{"compound": "RhNiCu3Al5", "space_group": "P4mm", "method": "r²SCAN+rVV10", "ΔEf [eV per atom]": -0.50}
{"compound": "ScRh5Sb", "space_group": "P4/mmm", "method": "hybrid DFT (HSE06)", "ΔEf [eV per atom]": -0.59}
{"compound": "LiZn2ScO4", "space_group": "I-42m", "method": "MACE-MPA-0 (machine-learned potential)", "ΔEf [eV per atom]": -2.27}
{"compound": "LiNi2", "space_group": "Fd-3m", "method": "DFT (PBEsol)", "ΔEf [eV per atom]": 0.01}
{"compound": "MgTe2O5", "space_group": "C2/c", "method": "WC", "remark": "doubtful: it includes the strain energy of another functional's geometry", "ΔEf [eV per atom]": -1.55}
{"compound": "AgAlGeS4", "space_group": "C2", "method": "PET-MAD-S 1.6 (machine-learned potential)", "ΔEf [eV per atom]": -0.67}
{"compound": "In5PAs4", "space_group": "I4/mmm", "method": "LAK", "remark": "doubtful: it includes the strain energy of another functional's geometry", "ΔEf [eV per atom]": -0.06}
{"compound": "Sc5AuAg4", "space_group": "P4/mmm", "method": "SCAN", "remark": "doubtful: it includes the strain energy of another functional's geometry", "ΔEf [eV per atom]": -0.52}